Calculated properties

When tetragonal SrCaSbI(110) (P4/mmm, no. 123) (6.6-Å-thick slab) is calculated with PBE+D3(BJ), the conduction band minimum below the vacuum level is 3.04 eV.
When a 2D form of hexagonal WSeTe (P6<sub>3</sub>mc, no. 186) (layer number N = 1) is calculated with HSE06 (remark: doubtful), the conduction band minimum below the vacuum level is 3.00 eV.
We ran PBE on tetragonal YSc<sub>2</sub>InN<sub>4</sub>(100) (I-4m2, no. 119) (11.6-Å-thick slab) and found that its conduction band minimum below the vacuum level is 2.43 eV.
When a 2D form of ordered GaTe<sub>0.5</sub>S<sub>0.5</sub> is calculated with HSE06@PBE (remark: doubtful), the conduction band minimum below the vacuum level is 3.48 eV.
When monoclinic ordered Hf<sub>0.5</sub>Ti<sub>0.5</sub>O<sub>2</sub>(001) (C2/m, no. 12) (19.4-Å-thick slab) is calculated with PBEsol, the conduction band minimum below the vacuum level is 3.61 eV.
We ran HSE06 on trigonal Sr<sub>2</sub>CaF<sub>6</sub>(11-20) (P-3m1, no. 164) (7.9-Å-thick slab) and found that its conduction band minimum below the vacuum level is 0.91 eV.
We ran HSE06@PBE on zinc blende Si<sub>0.5</sub>Ge<sub>0.5</sub>(110) (7.9 Å thick hydrogen-passivated film) and found that its conduction band minimum below the vacuum level is 3.06 eV.
We ran LDA on orthorhombic SnSSe(110) (Imma, no. 74) (5.3-Å-thick slab) and found that its conduction band minimum below the vacuum level is 4.80 eV.
When the (010) surface of GaAlN2 (Pmc21) (5.5 Å film) is calculated with r2SCAN, the conduction band minimum below the vacuum level is 3.40 eV.
When rutile MgF<sub>2</sub>(001) (4.6-Å-thick slab) is calculated with LDA, the conduction band minimum below the vacuum level is 2.16 eV.
We ran HSE06@PBE on rhombohedral Al<sub>2</sub>O<sub>3</sub>(11-20) (R3m, no. 160) (6.1-Å-thick slab) and found that its conduction band minimum below the vacuum level is 2.39 eV. Experiment gives Al2O3 (phase not stated) an electron affinity of 1.35 eV.
We ran PBE0@PBE on orthorhombic KNaTe(001) (Pnma, no. 62) (9.4-Å-thick slab) and found that its conduction band minimum below the vacuum level is 1.23 eV.
We ran PBEsol+D3(BJ) on tetragonal ordered Sn<sub>0.5</sub>Si<sub>0.5</sub>O<sub>2</sub>(100) (P-42<sub>1</sub>m, no. 113) (8.9-Å-thick slab) and found that its conduction band minimum below the vacuum level is 5.46 eV.
We ran HSEsol on a 2D form of beta-PbO (Pbcm, no. 57) (3-layer-thick film) and found that its conduction band minimum below the vacuum level is 2.34 eV.
We ran r2SCAN on the (10-10) surface of CsCdBr3 (P63/mmc) (6.6 Å film) and found that its conduction band minimum below the vacuum level is 2.16 eV.
When cuprite Cu<sub>2</sub>O(111) (9.7-Å-thick slab) is calculated with LDA, the conduction band minimum below the vacuum level is 4.62 eV. As measured, Cu2O (cuprite, Pn-3m) has an electron affinity of 3.1 eV (300 K, approximate value).
We ran HSE06+D3(BJ) on orthorhombic In<sub>3</sub>PSb<sub>2</sub>(010) (Imm2, no. 44) (6.7-Å-thick slab) and found that its conduction band minimum below the vacuum level is 4.28 eV.
When hexagonal BaCuP(11-20) (P6<sub>3</sub>/mmc, no. 194) (6.3-Å-thick slab) is calculated with PW91, the conduction band minimum below the vacuum level is 2.47 eV.
We ran vdW-DF-cx on a sheet of W2MoS6 (Cm) (3 layers) (remark: doubtful) and found that its conduction band minimum below the vacuum level is 4.30 eV.
We ran PBEsol on rhombohedral ordered Mg<sub>0.5</sub>Zn<sub>0.5</sub>Se(11-20) (R3m, no. 160) (10.2-Å-thick slab) and found that its conduction band minimum below the vacuum level is 3.76 eV.
When the (100) surface of MgZn4S5 (I-4) (4.3 Å film) is calculated with PBE, the conduction band minimum below the vacuum level is 4.11 eV.
When a sheet of MoTe4Br (P-1) (1 layer) is calculated with r²SCAN+D3(BJ), the conduction band minimum below the vacuum level is 4.04 eV.
When trigonal Cs<sub>2</sub>PdC<sub>2</sub>(11-20) (P-3m1, no. 164) (8.6-Å-thick slab) is calculated with HSE06, the conduction band minimum below the vacuum level is 1.49 eV.
When a 2D form of 1T-HfS<sub>2</sub> (layer number N = 1) is calculated with HSE06@PBE, the conduction band minimum below the vacuum level is 4.76 eV.
We ran rev-vdW-DF2 on a 2D form of monoclinic ordered Mg<sub>0.5</sub>Zn<sub>0.5</sub>I<sub>2</sub> (P2/m, no. 10) (layer number N = 1) and found that its conduction band minimum below the vacuum level is 4.40 eV.
We ran LDA on a (10-10) thin film of InGaAlAs<sub>3</sub> (thickness ≈ 7 Å, indices referred to the ordered cell, P substituted for the outermost As) and found that its conduction band minimum below the vacuum level is 4.30 eV.
We ran LDA on rutile-type SiO<sub>2</sub>(001) (8.0-Å-thick slab) and found that its conduction band minimum below the vacuum level is 4.28 eV. In experiments on SiO2 (amorphous), the electron affinity is 0.9 eV (298 K).
We ran rSCAN on a (110) thin film of GaSb (approximately 13 Å thick) and found that its conduction band minimum below the vacuum level is 4.15 eV.
When the (001) surface of GeO2 (C2/m) (19.2 Å film) is calculated with r²SCAN+D3(BJ), the conduction band minimum below the vacuum level is 5.67 eV.
When a 2D form of monoclinic SnPtS<sub>4</sub> (P2/m, no. 10) (layer number N = 1) is calculated with PBE+D3(BJ), the conduction band minimum below the vacuum level is 4.88 eV.
When a 2D form of monoclinic ordered W<sub>0.5</sub>Mo<sub>0.5</sub>Te<sub>2</sub> (Cm, no. 8) (2-layer-thick film) is calculated with LDA (remark: doubtful), the conduction band minimum below the vacuum level is 4.07 eV.
When the (110) surface of zinc-blende BP (F-43m) (6.4 Å film) is calculated with rSCAN, the conduction band minimum below the vacuum level is 5.16 eV.